Simulation summary

InGaZnO₄ (amorphous, low density, 5.53 g/cm³), In atom (neighbours O at 2.10, 2.13, 2.13, 2.14 and 2.18 Å; nearest metal Zn at 2.96 Å; 5.89 Å from the defect) at an O vacancy holding one H (charge 0; as H on metal; the missing O was bonded to 2 In and 1 Ga; nearest metals Ga at 1.7 Å, In at 2.6 Å, Ga at 2.9 Å, Zn at 3.2 Å and Ga at 3.5 Å)
functional: LAK on r2SCAN geometries
remark: a learned potential made the glass; it may ionize in a larger cell; this form is never the stable one in HSE06
s-projected atomic spin population (PAW sphere): 0.007 electrons
atomic p spin population (PAW sphere): 0.000 electrons
on-site d spin population (PAW sphere): 0.000 electrons

initially clean TiN(100) with 5.6 F atoms added per nm², recoil ejection of F from the surface, topmost F, bonded to 1 surface Ti atom, initial velocity along the outward normal, 0.71 nm² supercell, T = 0 K
functional: r2SCAN molecular dynamics
remark: not checked against measurements
outward E_kin of F after escape (estimate for 8.742 eV recoil): 2.46 eV

reaction RhH(PF₃)(g) + e⁻ → Rh(PF₃)⁻(g) + H(g)
functional: PBE0-D3(BJ)//ωB97X-D3(BJ)
remark: not checked against measurements
thermochemical onset at 0 K: 1.38 eV

the gas-phase dissociation ZrH2F2 → ZrHF2 + H
functional: r2SCAN-D4//ωB97X-D3(BJ)
remark: not checked against measurements
bond dissociation energy at 0 K: 3.06 eV

alpha-alumina in R-3c, C_Al-Hᵢ complex, charge +2, C1 symmetry, local vibrational mode: the 5th highest of 6, a bend or wag of H across its bond to O
functional: DFT (r2SCAN)
remark: may depend on the cell's size and k-points
KE(defect H)/KE(mode): 0.91
fraction of the mode's kinetic energy on one O atom 1.01 Å from the defect H atom: 0.06
polar angle θ of the displacement relative to c (defect H): 88 °

TaNi₂Te₂ in Pnma, r2SCAN-relaxed structure, b < a < c
functional: DFT (r2SCAN)
remark: without dispersion, so weakly bound layers or chains may lie too far apart
resistivity–mean free path product for transport along a, constant-λ approximation: 16.2 ×10⁻¹⁶ Ω m²
b-axis ρ₀λ figure of merit in the constant-mean-free-path approximation: 15.5 ×10⁻¹⁶ Ω m²
(ρ₀λ)_c, constant mean free path: 426 ×10⁻¹⁶ Ω m²
resistivity times electron mean free path (same λ for all states, from the directional mean of the conductivity): 23.3 ×10⁻¹⁶ Ω m²

Al at the fcc Cu Σ5 (210)[001] symmetric tilt GB, solute concentration at the boundary of 1 atom/0.86 nm²
functional: RPBE
remark: only its sign in r2SCAN was checked against measurements
Rice-Wang change in cleavage work per impurity atom (negative when embrittling), impurity at its minimum-energy site on either cleaved surface: 0.11 eV

aluminum in Fm-3m, point defect Ir_Al
functional: r2SCAN + defect scattering theory
dilute-limit defect resistivity per at.%: 4.85 μΩ cm per at.%

HF₂⁻ attack on a Si(OH)₃-OSi(OH)F₂ cluster representing SiO₂ with Si–O bond rupture in aqueous medium, with 3 extra explicit water molecules and 1 M etchant, via an associative route
functional: ωB97M-V/SMD//B3LYP-D4
remark: this method missed its lab check
reactant complex (RC) electronic energy relative to infinitely separated reactants: -70.7 kJ/mol
electronic energy of the Si–F bond-forming first transition state with respect to the separated reactants: -51.8 kJ/mol
electronic energy of INT (adduct) relative to infinitely separated reactants: -73.4 kJ/mol
electronic energy of TS2 (Si-O bond cleavage and H transfer) relative to the separated reactants: -45.1 kJ/mol
electronic energy of the post-reactive complex measured from the reactants at infinite separation: -91.7 kJ/mol

dissociative electron capture by gaseous Ir(CO)(NO) to form the Ir(NO)⁻ anion and neutral CO
functional: ωB97M-V//ωB97X-D3(BJ)
remark: not checked against measurements
thermochemical onset at 0 K: 0.97 eV

amorphous In-Ga-Zn-O (In:Ga:Zn = 1:2:1), O atom (bonded to 2 In and 1 Ga; 3.70 Å from the defect) at an O vacancy holding two H (charge 0; as two H on metals; the missing O was bonded to 1 Ga and 3 Zn; nearest metals Zn at 1.7 Å, Zn at 1.9 Å, Zn at 1.9 Å, Ga at 2.4 Å and In at 3.5 Å)
functional: LAK on r2SCAN geometries
remark: such values missed their lab check; a learned potential made the glass; includes a lasting rearrangement of the glass
nuclear quadrupole coupling constant C_Q of ¹⁷O: 5.03 MHz

clean GaP(110), reaction InCl(g) → InCl* (adsorption of a growth species), 1.25 nm² cell
functional: r2SCAN+rVV10
change in the cell's outward dipole (with the molecule adsorbed, from the slab before adsorption): -0.33 e Å